Computed values

Cd₅P₂I₄ (#8) / a fit to the RPA's screening (on r2SCAN's bands) / inverse screening length μ 1.14 Å⁻¹
BeAl2SiN4 (I-4) / a fit to the RPA's screening (on r2SCAN's bands) / inverse screening length μ 1.44 Å⁻¹